Computed values

| compound | space group | theory | result |
|---|---|---|---|
| Br2 Ca1 H1 | C2/m | r2SCAN+rVV10 shifted to the HSE06 gap | n (λ = 589 nm, E nearly ⊥ bc) 1.72; RI at 589 nm (along b) 1.76; 589 nm refractive index for polarization 6° off the c-axis 1.77 |
| Cd1 Ce1 Fr1 Te3 | Cmcm | r2SCAN+rVV10 shifted to the HSE06 gap | index of refraction for a-polarized light (589 nm) 2.50; RI at 589 nm (along b) 2.38; refractive index along the c axis at 589 nm 2.52 |
| Ag2ZnF8 | P21/c | r2SCAN shifted to the HSE06 gap | RI at 589 nm (along b) 1.59; refractive index at 589 nm for light polarized at 33° to a 2.08; 589 nm refractive index for polarization 52° off the c-axis 2.14 |
| C₂₈H₂₈N₂O₄ | P1̄ | r2SCAN+rVV10 shifted to the HSE06 gap | refractive index at 589 nm in a direction 38° from the b axis 1.54; refractive index at 589 nm for light polarized at 18° to a 1.99; 589 nm refractive index for polarization 30° off the c-axis 2.28 |
| Cl2 Pt1 S2 | C2/m | r2SCAN+rVV10 shifted to the HSE06 gap | refractive index at 589 nm for light polarized at 19° to a 2.93; RI at 589 nm (along b) 4.57; 589 nm refractive index for polarization 10° off the c-axis 5.49 |
| C₁₂H₈CdN₈S₂ | P1̄ | r2SCAN+rVV10 shifted to the HSE06 gap | refractive index at 589 nm in a direction 33° from the b axis 1.63; 589 nm refractive index for polarization 34° off the c-axis 1.85; refractive index at 589 nm for light polarized at 39° to a 2.23 |
| Am1 Cu2 La1 O6 Sr1 | I4mm | r2SCAN shifted to the HSE06 gap | ordinary refractive index at 589 nm 2.96; refractive index along the c axis at 589 nm 2.23 |
| O1 Ra2 Sb2 Sr2 | I4/mmm | r2SCAN+rVV10 shifted to the HSE06 gap | ordinary refractive index at 589 nm 3.14; refractive index along the c axis at 589 nm 3.17 |
| Br4 Fr2 Se1 | I4/mmm | r2SCAN+rVV10 shifted to the HSE06 gap | ordinary refractive index at 589 nm 2.18; refractive index along the c axis at 589 nm 1.67 |
| Ga1 S9 Sb1 Sm4 | Aea2 | r2SCAN shifted to the HSE06 gap | index of refraction for a-polarized light (589 nm) 2.92; RI at 589 nm (along b) 2.83; refractive index along the c axis at 589 nm 2.75 |
| Cs1 F6 K1 Tc1 | P3̄1c | r2SCAN shifted to the HSE06 gap | ordinary refractive index at 589 nm 1.45; refractive index along the c axis at 589 nm 1.44 |
| C₃₄H₂₈Cl₄Cu₂N₂O₈ | P1̄ | r2SCAN+rVV10 shifted to the HSE06 gap | refractive index at 589 nm in a direction 53° from the b axis 1.61; 589 nm refractive index for polarization 28° off the c-axis 1.71; refractive index at 589 nm for light polarized at 20° to a 1.76 |
| Al1 B12 C2 | Cm | r2SCAN shifted to the HSE06 gap | refractive index at 589 nm for light polarized at 16° to a 2.05; RI at 589 nm (along b) 2.71; 589 nm refractive index for polarization 47° off the c-axis 2.76 |
| Cd2 Cl4 Cs3 F3 | Imm2 | r2SCAN+rVV10 shifted to the HSE06 gap | index of refraction for a-polarized light (589 nm) 1.66; RI at 589 nm (along b) 1.70; refractive index along the c axis at 589 nm 1.72 |
| K1 Li1 P2 Si1 | C2/m | r2SCAN shifted to the HSE06 gap | RI at 589 nm (along b) 2.58; refractive index at 589 nm for light polarized at 36° to a 2.58; 589 nm refractive index for polarization 45° off the c-axis 2.75 |
| Br6 In1 Li2 Y1 | R3 | r2SCAN+rVV10 shifted to the HSE06 gap | ordinary refractive index at 589 nm 2.05; refractive index along the c axis at 589 nm 2.03 |
| Co1 O4 Pd1 Rb2 | Amm2 | r2SCAN+U shifted to the HSE06 gap | index of refraction for a-polarized light (589 nm) 3.38; RI at 589 nm (along b) 1.64; refractive index along the c axis at 589 nm 2.08 |
| NaP5 | Pnma | r2SCAN shifted to the HSE06 gap | index of refraction for a-polarized light (589 nm) 3.48; RI at 589 nm (along b) 3.47; refractive index along the c axis at 589 nm 3.16 |
| h-FeScO₃ | - | r2SCAN+U shifted to the HSE06 gap | ordinary refractive index at 589 nm 2.22; refractive index along the c axis at 589 nm 2.25 |
| Cu2 Ni1 O7 Sr2 Y1 | Ima2 | r2SCAN+U shifted to the HSE06 gap | index of refraction for a-polarized light (589 nm) 2.88; RI at 589 nm (along b) 2.89; refractive index along the c axis at 589 nm 2.88 |
| Sr3USc2P6 | C2/m | r2SCAN shifted to the HSE06 gap | 589 nm index of refraction with vibration direction nearly normal to (001) 3.67; RI at 589 nm (along b) 4.07; refractive index at 589 nm for light polarized at 8° to a 4.21 |
| Ag1 Cl4 Cu3 | I4̄2m | r2SCAN shifted to the HSE06 gap | ordinary refractive index at 589 nm 2.13; refractive index along the c axis at 589 nm 2.12 |
| Cs3HgH5 | I4/mcm | r2SCAN shifted to the HSE06 gap | ordinary refractive index at 589 nm 1.85; refractive index along the c axis at 589 nm 1.88 |
| Au3 F12 La1 | R3̄c | r2SCAN shifted to the HSE06 gap | ordinary refractive index at 589 nm 1.71; refractive index along the c axis at 589 nm 1.55 |